DFT results

- CsMo2FeAs3 in P2_1/m: HSE calculated band gap E_g 0.00 eV
- PdSn2Bi in P-3m1: r²SCAN compression modulus 61 GPa
- K5NaO2Br2 in Amm2: HSE calculated band gap E_g 2.50 eV
- ThSnOS2 in P4/nmm, compare: mixture: RPBE volume V from the Hammer–Hansen–Nørskov functional (RPBE) 25.17 A^3/atom, RPBE enthalpy of formation ΔH_f at 0 K -1.849 eV/atom
- ThSCl2 in Pnma: r2SCAN+D4 average volume per atom 24.1 A^3/atom
- NaFe2O4 in P2/m: r²SCAN (remark: the magnetic order is undecided) magnetization M 0.43 Bohr magnetons per atom
- La2SeS2 in Pnma: r²SCAN electronic part of the relative permittivity at the r²SCAN level 7.11
- RaSiN2 in Cmce: r²SCAN density ρ 7.24 g/cm3, energy relative to competing phases -150 meV/atom, cohesive energy E_c 5.19 eV/atom